DFT results

1. Rb2Mn3O4 (space group C2/c): r2SCAN+U C44 30.9 GPa, C55 18.5 GPa, C66 27.2 GPa, C15 -1.2 GPa, C25 1.4 GPa, C35 3.1 GPa
2. rhombohedral perovskite CsGeBr3: r2SCAN+rVV10 C11 29.1 GPa, C12 7.7 GPa, C13 9.5 GPa, C33 20.5 GPa, C44 12.4 GPa, C14 4.2 GPa
3. YRhSbO (space group P4/nmm): DFT (r2SCAN) C11 157 GPa, C12 91.2 GPa, C13 74.7 GPa, C33 96.0 GPa, C44 34.4 GPa, C66 75.0 GPa
4. Ca2FeSi2 (space group C2/m): DFT (r2SCAN) C46 5.0 GPa
5. Ca2ScPt4Ge3 (space group P-4m2): DFT (r2SCAN) C11 138 GPa, C12 61.2 GPa, C13 114 GPa, C33 190 GPa, C44 38.6 GPa, C66 4.8 GPa
6. NbCo2Zn (space group Fm-3m): DFT (r2SCAN) C11 268 GPa, C12 134 GPa, C44 129 GPa
7. SrLaCuGaO5 (space group Cc): DFT (r2SCAN) C44 67.7 GPa, C55 54.4 GPa, C66 58.0 GPa, C15 3.4 GPa, C25 3.8 GPa, C35 -8.9 GPa
8. MnAl (space group I4_1/amd): DFT (r2SCAN) (remark: elastically unstable) C11 134 GPa, C12 147 GPa, C13 52.5 GPa, C33 232 GPa, C44 103 GPa, C66 150 GPa
9. C8H12Cd2O11 (space group P-1): r2SCAN+rVV10 C11 76.1 GPa, C12 24.3 GPa, C13 25.0 GPa, C22 90.3 GPa, C23 32.6 GPa, C33 38.3 GPa
10. Ba5In5O12 (space group P-1): DFT (r2SCAN) C44 35.0 GPa, C55 46.2 GPa, C66 42.8 GPa, C14 4.9 GPa, C15 -3.6 GPa, C16 5.6 GPa
11. CeB2O4Cl (space group P-1): r2SCAN+U C24 -13.4 GPa, C25 -1.8 GPa, C26 -3.6 GPa, C34 3.5 GPa, C35 -0.3 GPa, C36 10.9 GPa
12. Hf2ZrSnN (space group Cmcm): DFT (r2SCAN) C11 205 GPa, C12 128 GPa, C13 150 GPa, C22 192 GPa, C23 105 GPa, C33 241 GPa
13. SrPd4As2 (space group P4_2/mnm): DFT (r2SCAN) C11 154 GPa, C12 93.3 GPa, C13 103 GPa, C33 180 GPa, C44 56.1 GPa, C66 46.0 GPa
14. V2FePd6 (space group Fmmm): DFT (r2SCAN) C44 88.7 GPa, C55 116 GPa, C66 91.8 GPa
15. Ba2CuWO6 (space group I4/mmm): DFT (r2SCAN) C11 288 GPa, C12 91.5 GPa, C13 86.6 GPa, C33 135 GPa, C44 65.6 GPa, C66 56.2 GPa
16. V2RuGa (space group Immm): DFT (r2SCAN) C44 74.9 GPa, C55 132 GPa, C66 107 GPa